r2SCAN meta-GGA predicts that Gd6MoO12 in #148 has a Curie Weiss temperature of -25 K.
r2SCAN meta-GGA gives Ga6Al5 in #12 an absorption of a small sphere in water (400 to 700 nm) of 3.5 μm²/μm³ and an absorption of a small sphere in water (700 to 1350 nm) of 1.1 μm²/μm³.
r2SCAN+U shifted to the HSE06 gap predicts that Mg14ZnCoO16 in #47 has a refractive index at 589 nm (along a) of 1.75, a refractive index at 589 nm (along b) of 1.74 and a refractive index at 589 nm (along c) of 1.73.
r2SCAN meta-GGA predicts that BaPt2Au in R-3m has a colour CIELAB (L*) of 75, a colour CIELAB (a*) of 5, a colour CIELAB (b*) of 7 and a colour CIELAB (C*) of 9.
r2SCAN+rVV10 predicts that GeSe2 (germanium diselenide) in #72 has a field gradient Vzz (Ge) of 1.42 ×10²¹ V/m², a field gradient's asymmetry (Ge) of 0.43, a quadrupole coupling size (Ge) of 6.74 MHz, a highest NQR line (Ge) of 1.11 MHz, a field gradient Vzz (Se) of -40.7 ×10²¹ V/m² and a field gradient's asymmetry (Se) of 0.45.
r2SCAN+U predicts that BiCu2RuO6 in C2/c has an electrons per atom (filled shells, Bi 6s) of 1.6, a band centre from the valence band top (filled shells, Bi 6s) of -9.25 eV, an electrons per atom (filled shells, Bi 6p) of 1.5, a band centre from the valence band top (filled shells, Bi 6p) of -4.00 eV, an electrons per atom (filled shells, Cu 3d) of 9.2 and a band centre from the valence band top (filled shells, Cu 3d) of -3.86 eV.
r2SCAN+rVV10 predicts that Sr2Ag4InBi3 in #115 has a field gradient Vzz (Sr) of 2.19 ×10²¹ V/m², a field gradient's asymmetry (Sr) of 0.64, a quadrupole coupling size (Sr) of 16.2 MHz, a highest NQR line (Sr) of 2.61 MHz, a field gradient Vzz (In) of -12.0 ×10²¹ V/m² and a field gradient's asymmetry (In) of 0.00.
r2SCAN meta-GGA predicts that MgAu5Zn in #123 has a mean Bader basin volume (Mg) of 5.6 Å³, a mean Bader basin volume (Au) of 21.5 Å³ and a mean Bader basin volume (Zn) of 11.2 Å³.